Simulation summary

Bi3 Ca8 Fe1 N2 O1 (001) (space group P4/mmm); r2SCAN+rVV10; γ_surf: 0.8 J m⁻²
Ni1 Ti1 W2 (space group P4/nmm); r2SCAN; density: 13.51 g/cm^3; formation energy with respect to competing phases: 40 meV per atom; atomisation energy per atom: 6.50 eV per atom; electronic density of states at the Fermi level N(E_F): 0.45 per eV per atom
Au1 F3 Zn1 (space group P-1); r2SCAN; atomic volume: 13 Å^3/atom
F2 O4 Ru2 V1 (space group Pc); r2SCAN+U; density: 6.00 g/cm^3
Bi1 La1 O2 (space group C2/m); r2SCAN+rVV10; density: 7.74 g/cm^3; formation energy with respect to competing phases: 50 meV per atom; atomisation energy per atom: 5.70 eV per atom; electronic density of states at the Fermi level N(E_F): 0.03 per eV per atom
monoclinic V2O3, gap: own, wavelength: 589, thickness: 500; r2SCAN+U with independent particles and r2SCAN+U's gap; spread of the absorption onset energy E_onset between polarisations: 0.27 eV; absorption coefficient at 589 nm: 13.30 per μm; maximum theoretical power conversion efficiency (PCE) of a solar absorber layer 500 nm thick: 23.1 %; IPA optical dielectric constant: 7.65
Ba1 Hf2 N4 Sr1 (space group Cmc21); r2SCAN; E_form: -1.4 eV per atom
Cs2KEuF6 (space group Fm-3m); r2SCAN+rVV10; density: 4.49 g/cm^3; formation energy with respect to competing phases: -3 meV per atom; atomisation energy per atom: 4.44 eV per atom
As2 Sb4 Te3 (space group R-3m); r2SCAN+D4; atomic volume: 30 Å^3/atom
Cl12 Cr3 Cs1 Mg1 Rb3 (space group R-3); r2SCAN+rVV10; atomic volume: 25 Å^3/atom
Fe3TeI5 (space group Cm); r2SCAN+U+rVV10; incompressibility: 21 GPa
C5 Hf1 W4 (space group P63/mmc); r2SCAN; E_form: -0.3 eV per atom
MnCoSi4 (space group P4/mmm); r2SCAN; incompressibility: 183 GPa
As5 Ca3 In1 W1 (space group P-1); r2SCAN; total magnetic moment per atom: 0.0 μB/atom
O6 Ru1 Si1 (space group P-3); r2SCAN+rVV10; E_form: -1.5 eV per atom
Bi2SnS5 (space group Pbam); r2SCAN+rVV10; density: 6.36 g/cm^3; formation energy with respect to competing phases: 57 meV per atom; atomisation energy per atom: 3.41 eV per atom
Si1 Y8 (space group P21/c), without spin polarization; r2SCAN; E_form: -0.2 eV per atom
Sb2 Sn2 Te5 (space group P-3m1); r2SCAN+rVV10; modulus of rigidity: 24 GPa; Young's modulus (Y): 58 GPa
Fe4 Ge4 Nb4 Ta1 (231) (space group I4/m); r2SCAN; E_vac − E_F: 4.4 eV
Fe4 La1 Si4 Sr1 (space group P4/mmm); r2SCAN; maximum magnetic moment on an individual atom: 2.40 μ_B; magnetization: 0.00 T; Fermi-level spin polarization magnitude: 0.00 %; magnetic energy difference ΔE = E_other − E_FM (lowest-energy other order): -20 meV per magnetic atom
double perovskite Ba2MnWO6 (space group Fm-3m); r2SCAN; magnetisation μ_0M computed with the r²SCAN functional: 0.00 T
Ca1 Cu1 O2 (space group I41/amd); r2SCAN+U; density: 4.66 g/cm^3
Co1 Fe1 Mn1 Si1 (110) (space group F-43m); r2SCAN; γ_surf: 2.2 J m⁻²
Fe2 Ge1 O5 (space group I41/amd); r2SCAN; maximal altermagnetic spin-splitting energy: 0.53 eV; mean altermagnetic spin-splitting energy ⟨ΔE⟩: 0.105 eV; stabilization energy of the best altermagnetic state over the best non-altermagnetic state: 2.1 meV per magnetic atom